DFT results

Crystal; Symmetry; Case; Method; Result
Rb₄BeAsP; Cm; -; GGA-PBEsol; "transverse acoustic velocity vT in polycrystalline form 1.572 km s⁻¹; Debye temperature (elastic) 158.2 K"
ordered Mg₀.₄Hg₀.₂Zn₀.₄Se; I4̄m2; -; GGA-PBEsol; me* 0.10 mₑ
Nb8Al; C2/m; -; SevenNet-0 (machine-learned potential); K0 159 GPa
V3WCN2; Imm2; +2.4% biaxial strain in the (010) plane; GFN1-xTB (tight binding); "energy relative to the unstrained structure 17.84 meV/atom; average in-plane stress (σxx + σyy)/2 (tensile > 0) 11.48 GPa"
LuCu₇O₁₂; Im3̄; -; MACE-MPA-0 (machine-learned potential); "longitudinal wave speed cL in a polycrystal 6.132 km s⁻¹; transverse acoustic velocity vT in polycrystalline form 2.930 km s⁻¹; Debye temperature (elastic) 458.3 K"
Pb₃Sc₄O₉; R3; -; HSE; me* 0.43 mₑ
USbS; P4/nmm; -; MACE-MPA-0 (machine-learned potential); "elastic stiffness c44 45.65 GPa; polycrystalline Poisson's ratio ν (Hill average) 0.224"
Rb₂SCl₄; I4/mmm; -; HSE; calculated energy gap 3.70 eV
Pb₃MgSe₄; R3̄m; +1.5% strain applied along the [11̄00] axis; HSE; calculated direct gap Eg,dir 0.927 eV
ordered Hf₀.₈Zr₀.₂Mn; P4/mmm; spins antiparallel between neighbouring (110) planes; GGA-PBEsol; atomic volume 15.2 Å³/atom
CsRb2Au3Sb2; R-3m; on the lattice of CsK2Au3Sb2; HSE; "calculated direct gap Eg,dir 1.682 eV; median of the optical transition energies 3.748 eV"
LiNbO3-type MgTiO₃; -; under uniaxial strain of +2.25% in the [11̄00] direction, other dimensions fixed; rigid-ion Morse (force field); "energy relative to the unstrained structure 5.316 meV/atom; σ_uniaxial (tensile > 0) 7.177 GPa"